Within DFT (r2SCAN), hexagonal Al3 Th1 (No. 194) is found to have an incompressibility of 89 GPa.
Within DFT (r2SCAN), trigonal Ag1 Ir1 Mn1 O6 (No. 163) is found to have an incompressibility of 107 GPa.
Within DFT (r2SCAN), MgZrPt2Sb2 (I-42d) is found to have an incompressibility of 122 GPa.
ZrTi3C2Sb2 (P3m1) was studied in DFT (r2SCAN), where its incompressibility equals 144 GPa.
Within DFT (r2SCAN), hexagonal Pt5 Y1 (No. 191) is found to have an incompressibility of 207 GPa.
Within DFT (r2SCAN), monoclinic Au8 Cu2 Pt1 (No. 12) is found to have an incompressibility of 164 GPa.
Ni7Si8 (P2/m) was studied in DFT (r2SCAN), where its incompressibility equals 181 GPa.
Within DFT (r2SCAN), MgHf3Pd4 (P4/mmm) is found to have an incompressibility of 141 GPa.
hexagonal Os3 Th7 (No. 186) was studied in DFT (r2SCAN), where its incompressibility equals 81 GPa.
monoclinic Co2 O9 Sr3 Ti1 (No. 5) was studied in r2SCAN+U, where its incompressibility equals 135 GPa.
tetragonal Al2 Co1 Ir2 Ti2 V1 (No. 115) was studied in DFT (r2SCAN), where its incompressibility equals 200 GPa.
trigonal manganese(II) hexacyanoferrate(II) (Mn2Fe(CN)6) (No. 162) was studied in DFT (r2SCAN), where its incompressibility equals 72 GPa.